Simulation summary

formula, space group, theory, refractive index n, optical birefringence
KLaO2, R-3m, "r²SCAN, of the electrons alone, at long wavelengths", 1.862, 0.191